Simulation summary

Within r2SCAN+rVV10//rev-vdW-DF2, the surface reaction SiHCH3(a) → CH3(a) + SiH(a) over Si-terminated IrSi(011) (axes b < a < c) (remark: the same calculation in rev-vdW-DF2 missed its lab check) is found to have a transition-state energy relative to the adsorbed reactant of 0.85 eV.
the reaction SiOCH(CH3)2* → CH3CH(CH3)O* + Si* on Si-terminated C54-TiSi2(111) was studied in optB88-vdW//rev-vdW-DF2 (remark: the same calculation in rev-vdW-DF2 missed its lab check), where its transition-state energy relative to the adsorbed reactant equals 0.85 eV.
the reaction cyclo[C(CCH3)CCHCHCH]* → cyclo[C(CCH2)CCHCHCH]* + H* on Ni/Si-terminated NiSi(111) was studied in rev-vdW-DF2 (remark: this method missed its lab check), where its transition-state energy relative to the adsorbed reactant equals 0.94 eV.
Within RPBE//rev-vdW-DF2, the elementary step SiH2Cl2* + * → SiH2Cl* + Cl* on NiSi2(111) with Si termination (remark: the reactant is unbound in this method, so this means little) is found to have a transition-state energy relative to the adsorbed reactant of 0.85 eV.